Calculated properties

IrNi5 (C2/m)
functional: DFT (r2SCAN)
net magnetic moment: 0.79 μB per atom

VFeCoPd (Pmmm, No. 47)
functional: WC
remark: doubtful
net magnetic moment: 0.46 μB per atom

U4ReOsAl6 (P-3m1), +4.5% uniaxial strain along [0001], other dimensions held
functional: MS-B86bl
net magnetic moment: 0.77 μB per atom

TiNb2Pb (P42/mmc)
functional: HISS
net magnetic moment: 0.33 μB per atom

CoMn (P3m1, No. 156), -2.4% biaxial strain parallel to (10-10)
functional: DFT (LDA)
net magnetic moment: 0.22 μB per atom

Be5Fe (F-43m), +3% uniaxial strain along [001], other dimensions held
functional: DFT-PBEsol
net magnetic moment: 0.24 μB per atom

Ta2MnPd9 (I4/mmm, No. 139), uniaxial [100] strain of -2.4%
functional: hybrid DFT (HSE06)
remark: not the ground state
net magnetic moment: 0.43 μB per atom

SrMnCl4 (P2/m), spins parallel
functional: r2SCAN+rVV10
net magnetic moment: 0.83 μB per atom

Sr2FeTaO6 (P4/mmm, No. 123)
functional: hybrid DFT (HSE06)
net magnetic moment: 0.50 μB per atom

VPt2S6 (R-3, No. 148), ferromagnetic (0001) sheets with alternating magnetization
functional: r2SCAN+rVV10
net magnetic moment: 0.00 μB per atom

Mn2Fe3Co2Ni3 (P4/mmm, No. 123)
functional: hybrid DFT (HSE06)
net magnetic moment: 2.19 μB per atom

YMnRh2 (P4/mmm, No. 123)
functional: SCAN
net magnetic moment: 1.19 μB per atom